When an O atom (bonded to 1 In, 1 Ga and 2 Zn at 1.91 to 2.19 Å) in InGaZnO4 with an amorphous structure (defect-free, melt-quenched sample 3) is calculated with LAK on r2SCAN geometries (remark: such values missed their lab check; a learned potential made the glass), the electric quadrupole coupling constant C_Q of the O-17 nucleus is 2.50 MHz.

We ran r2SCAN on an O atom (bonded to 3 In and 1 Zn; 2.95 Å from the defect) at an O vacancy holding one H (charge -1; as H on metal; the missing O was bonded to 3 In and 1 Zn; nearest metals In at 1.8 Å, In at 2.0 Å, Zn at 2.1 Å, In at 3.2 Å and In at 3.4 Å) in amorphous In-Zn oxide (In:Zn = 2:1) (remark: such values missed their lab check; a learned potential made the glass; it may ionize in a larger cell; metals trap two of the electrons, and in HSE06 such forms are almost never as stable as charge +1; includes a lasting rearrangement of the glass) and found that its electric quadrupole coupling constant C_Q of the O-17 nucleus is 2.30 MHz and its EFG tensor asymmetry is 0.21.

When an O atom (bonded to 3 In and 1 Ga; 3.91 Å from the defect) at interstitial H (charge -1; as H on metal; nearest metals Zn at 1.7 Å, Zn at 1.8 Å, In at 2.4 Å, In at 3.2 Å and Ga at 3.2 Å) in amorphous phase of In-Ga-Zn-O with 4:2:3 cation stoichiometry is calculated with r2SCAN (remark: such values missed their lab check; a learned potential made the glass; usually not the lowest form at this charge; includes a lasting rearrangement of the glass; the sign means little, as η is near 1), the electric quadrupole coupling constant C_Q of the O-17 nucleus is 1.56 MHz and the EFG tensor asymmetry is 0.93.

When an O atom (bonded to 1 In and 2 Ga at 1.87 to 2.09 Å) in amorphous In-Ga-Zn oxide (In:Ga:Zn = 1:2:1) (defect-free, quenched sample 3) is calculated with LAK on r2SCAN geometries (remark: such values missed their lab check; a learned potential made the glass), the electric quadrupole coupling constant C_Q of the O-17 nucleus is 4.65 MHz.

When an O atom (bonded to 3 In and 1 Ga; 3.50 Å from the defect) at interstitial H (charge +1; as a hydroxyl; nearest metals In at 2.8 Å, Ga at 2.9 Å, In at 2.9 Å, In at 3.1 Å and In at 3.1 Å) in amorphous indium gallium oxide with an atomic In:Ga ratio of 3:1 is calculated with HSE06 on r2SCAN geometries (remark: such values missed their lab check; a learned potential made the glass; includes a lasting rearrangement of the glass), the electric quadrupole coupling constant C_Q of the O-17 nucleus is 2.52 MHz.

We ran HSE06 on r2SCAN geometries on an O atom (bonded to 1 In and 3 Ga; 2.83 Å from the defect) at an O vacancy (charge +2; the missing O was bonded to 2 Ga and 1 Zn; nearest metals Zn at 2.0 Å, Ga at 2.2 Å, Ga at 2.3 Å, Ga at 2.5 Å and Ga at 3.3 Å) in amorphous phase of In-Ga-Zn-O with 2:1:1 cation stoichiometry (remark: such values missed their lab check; a learned potential made the glass; the sign means little, as η is near 1) and found that its electric quadrupole coupling constant C_Q of the O-17 nucleus is 2.81 MHz.

When an O atom (bonded to 3 In and 1 Zn; 3.68 Å from the defect) (the lower in coupling of 2 such) at interstitial H (charge -1; as a hydroxyl; nearest metals Zn at 2.3 Å, In at 2.4 Å, In at 2.7 Å, In at 2.8 Å and In at 3.0 Å) in amorphous In-Ga-Zn oxide (In:Ga:Zn = 3:1:2) is calculated with HSE06 on r2SCAN geometries (remark: such values missed their lab check; a learned potential made the glass; metals trap two of the electrons, and in HSE06 such forms are almost never as stable as charge +1; includes a lasting rearrangement of the glass), the electric quadrupole coupling constant C_Q of the O-17 nucleus is -2.89 MHz.

We ran r2SCAN on an O atom (bonded to 1 In and 2 Zn at 1.86 to 2.13 Å) in amorphous phase of In-Ga-Zn-O with 2:1:2 cation stoichiometry (defect-free, melt-quenched sample 4) (remark: such values missed their lab check; a learned potential made the glass) and found that its electric quadrupole coupling constant C_Q of the O-17 nucleus is -3.37 MHz and its EFG tensor asymmetry is 0.82.

We ran r2SCAN on an O atom (bonded to 3 In; to 4 In without the defect; 3.17 Å from the defect) at an O vacancy (charge 0; the missing O was bonded to 3 In; nearest metals In at 1.8 Å, In at 2.3 Å, In at 2.3 Å, In at 3.1 Å and In at 3.6 Å) in amorphous phase of In-Ga-Zn-O with 10:1:1 cation stoichiometry (remark: such values missed their lab check; a learned potential made the glass; it may ionize in a larger cell) and found that its electric quadrupole coupling constant C_Q of the O-17 nucleus is 2.51 MHz and its EFG tensor asymmetry is 0.86.

We ran r2SCAN on an O atom (bonded to 2 In and 2 Zn at 1.92 to 2.29 Å) in amorphous phase of In-Ga-Zn-O with 5:1:6 cation stoichiometry (defect-free, melt-quenched sample 3) (remark: such values missed their lab check; a learned potential made the glass) and found that its electric quadrupole coupling constant C_Q of the O-17 nucleus is -1.68 MHz and its EFG tensor asymmetry is 0.83.

When an O atom (bonded to 4 Zn at 1.94 to 2.21 Å) in amorphous gallium zinc oxide with an atomic Ga:Zn ratio of 1:5 (defect-free, melt-quenched sample 2) is calculated with r2SCAN (remark: such values missed their lab check; a learned potential made the glass), the electric quadrupole coupling constant C_Q of the O-17 nucleus is 2.51 MHz and the EFG tensor asymmetry is 0.18.

When an O atom (neighbours Ga at 1.89 Å (which has 4 O), Zn at 1.97 Å (3 O), Zn at 2.09 Å (5 O), In at 2.16 Å (5 O); 2.58 Å from the defect) at an O vacancy (charge +2; the missing O was bonded to 2 In and 2 Zn; nearest metals In at 2.2 Å, In at 2.3 Å, Zn at 2.4 Å, Zn at 2.8 Å and Zn at 3.0 Å) in amorphous phase of In-Ga-Zn-O with 3:1:1 cation stoichiometry is calculated with r2SCAN (remark: such values missed their lab check; a learned potential made the glass), the electric quadrupole coupling constant C_Q of the O-17 nucleus is 2.54 MHz and the EFG tensor asymmetry is 0.22.

When an O atom (bonded to 3 Ga; 2.66 Å from the defect) at an O vacancy (charge +2; the missing O was bonded to 2 In and 1 Ga; nearest metals In at 2.2 Å, In at 2.4 Å, Ga at 2.8 Å, Ga at 3.1 Å and Ga at 3.4 Å) in amorphous indium gallium oxide with an atomic In:Ga ratio of 1:1 is calculated with LAK on r2SCAN geometries (remark: such values missed their lab check; a learned potential made the glass; includes a lasting rearrangement of the glass), the electric quadrupole coupling constant C_Q of the O-17 nucleus is 4.16 MHz.

We ran HSE06 on r2SCAN geometries on an O atom (bonded to 2 Ga and 1 Zn; 3.85 Å from the defect) at interstitial H (charge +1; as a hydroxyl; nearest metals Ga at 2.4 Å, Ga at 2.5 Å, Ga at 2.5 Å, Zn at 2.6 Å and Zn at 2.7 Å) in amorphous Ga-Zn oxide (Ga:Zn = 1:1) (remark: such values missed their lab check; a learned potential made the glass) and found that its electric quadrupole coupling constant C_Q of the O-17 nucleus is 6.06 MHz.

We ran r2SCAN on an O atom (bonded to 3 Ga at 1.85 to 2.03 Å) in amorphous indium gallium oxide with an atomic In:Ga ratio of 1:5 (defect-free, melt-quenched sample 1) (remark: such values missed their lab check; a learned potential made the glass) and found that its electric quadrupole coupling constant C_Q of the O-17 nucleus is 3.32 MHz and its EFG tensor asymmetry is 0.42.

We ran r2SCAN on an O atom (bonded to 4 In; 3.21 Å from the defect) at interstitial H (charge -1; as a hydroxyl; nearest metals In at 2.4 Å, In at 2.5 Å, In at 2.6 Å, In at 2.8 Å and In at 3.1 Å) in In2O3 with an amorphous structure (remark: such values missed their lab check; a learned potential made the glass; the structure isn't a minimum in HSE06; metals trap two of the electrons, and in HSE06 such forms are almost never as stable as charge +1; includes a lasting rearrangement of the glass) and found that its electric quadrupole coupling constant C_Q of the O-17 nucleus is -1.53 MHz and its EFG tensor asymmetry is 0.55.